Calculated properties

## EuO (Fm-3m, #225), neutral oxygen vacancy, 32-atom cell
r²SCAN results
remark: doubtful
electronic DOS in a window of about ±0.4 eV centered on the Fermi energy: 0.661 states/eV per atom
spin polarisation in the vicinity of the Fermi level: 74.83 %

## InGaAsSb (P3m1, #156), substitutional tin impurity at the antimony site, under +0.5% of biaxial strain in the (0001) plane (on the ordered crystal's own axes), 25% Sn
PBE+D3(BJ) results
electronic DOS in a window of about ±0.4 eV centered on the Fermi energy: 0.190 states/eV per atom

## Zr2Mo2C3Si (P63mc, #186), substitutional aluminum impurity at the silicon site, 25% Al
optB88-vdW results
electronic DOS in a window of about ±0.4 eV centered on the Fermi energy: 0.373 states/eV per atom

## Hf2W2C3 (R-3m, #166), substitutional chlorine impurity at the carbon site (next to 3 Hf and 3 W), 1 in 12
PBE results
electronic DOS in a window of about ±0.4 eV centered on the Fermi energy: 0.476 states/eV per atom

## Hf2CSi (Pmn21)
r²SCAN results
electronic DOS in a window of about ±0.4 eV centered on the Fermi energy: 0.415 states/eV per atom

## WMo3N4 (P-6m2, #187), neutral nitrogen self-interstitial, 32-atom cell
rSCAN results
electronic DOS in a window of about ±0.4 eV centered on the Fermi energy: 0.352 states/eV per atom

## Fe9Co7 (Pm-3m, #221)
LDA results
electronic DOS in a window of about ±0.4 eV centered on the Fermi energy: 0.906 states/eV per atom
spin polarisation in the vicinity of the Fermi level: -45.17 %
maximum spin magnetic moment on a single atom: 2.548 μB

## Ti3Ta3C4Si2 (P3m1, #156), substitutional hafnium impurity at the tantalum site (site 3 of 3), 1 in 12
r²SCAN results
electronic DOS in a window of about ±0.4 eV centered on the Fermi energy: 0.336 states/eV per atom

## TaW2MoN4 (P3m1)
revPBE results
electronic DOS in a window of about ±0.4 eV centered on the Fermi energy: 0.353 states/eV per atom

## Zr6FeTe2 (P31m, #157), substitutional bromine impurity at the tellurium site, 1 in 6
rev-vdW-DF2 results
electronic DOS in a window of about ±0.4 eV centered on the Fermi energy: 0.888 states/eV per atom

## TaNbN2 (Pmm2, #25), substitutional oxygen impurity at the nitrogen site (site 2 of 4), 1 in 12
PBEsol results
electronic DOS in a window of about ±0.4 eV centered on the Fermi energy: 0.105 states/eV per atom

## Pt2CuAl6 (P-3m1), neutral Al vacancy (next to 6 Al and 4 Pt), 36-atom cell
optB88-vdW results
electronic DOS in a window of about ±0.4 eV centered on the Fermi energy: 0.356 states/eV per atom

## Ga4B2P5Sb (P3m1, #156), substitutional mercury impurity at the gallium site (site 2 of 4), 1 in 16
PBE results
electronic DOS in a window of about ±0.4 eV centered on the Fermi energy: 0.100 states/eV per atom

## NbMo3Se8 (Pmm2)
r²SCAN+D3(BJ) results
remark: doubtful
electronic DOS in a window of about ±0.4 eV centered on the Fermi energy: 0.256 states/eV per atom

## Ge2Si3C3Sn2 (P3m1), Sb substituting for Sn (3-fold site), 1 in 6
rSCAN results
electronic DOS in a window of about ±0.4 eV centered on the Fermi energy: 0.139 states/eV per atom

## SnGe6C (P3m1, #156), substitutional indium impurity at the tin site, 1 in 4
PBE results
remark: doubtful
electronic DOS in a window of about ±0.4 eV centered on the Fermi energy: 0.091 states/eV per atom